Calculated properties

Task: estimate the PBE result for Ru in Fm3̄m.
Answer: density of states within about 0.4 eV of the Fermi level 1.082 states/eV per atom

Q: What does LDA give for the (110) facet of c-BN (11.5 Å film)?
A: The surface energy is 3.48 J/m2.

Q: What does PW91 give for Zr substituting for Hf in HfN in P63/mmc (under -3% of biaxial strain in the (0001) plane, 25% Zr)?
A: The density of states within about 0.4 eV of the Fermi level is 0.293 states/eV per atom.

Q: What does PBE give for the (112̄0) facet of CsF₆Sb in R3̄ (4.1 Å film)?
A: The electron affinity is 3.98 eV.

Task: estimate the PBEsol result for TaCu in R-3m.
Answer: density of states within about 0.2 eV of the Fermi level 0.757 states/eV per atom and mean Fermi velocity 5.410 10⁵ m/s

Task: estimate the HSEsol result for Ge₃N₄ in I4̄3d.
Answer: calculated widest gap near the Fermi level 2.932 eV and calculated gap between filled and empty levels 2.932 eV

Task: estimate the PBEsol result for the (110) facet of HP3-S₂Si (5.7 Å film) (remark: doubtful: it includes the strain energy of another functional's geometry).
Answer: surface energy 0.80 J/m2

Q: What does r²SCAN give for the (112̄0) facet of GaO₃Sc in R3c (10.3 Å film)?
A: The electron affinity is 3.44 eV.

Task: estimate the r²SCAN result for Mo₃NaSe₃ in P6₃/m.
Answer: calculated gap between filled and empty levels 0.000 eV

Task: estimate the r²SCAN result for the (111) facet of Co in Fm3̄m (15.9 Å film) (remark: doubtful).
Answer: calculated band gap 0.00 eV
As measured, bulk Co (A1, Fm-3m) has a band gap of 0 eV (metallic, no gap).

Q: What does PBEsol give for Ag₂LiNbS₄ in P4̄2m?
A: The energy of formation is -0.70 eV/atom.

Task: estimate the r²SCAN result for the (112̄0) facet of ordered Cd₀.₅Mg₀.₅Te in P3m1 (4.6 Å film).
Answer: ionization energy 6.06 eV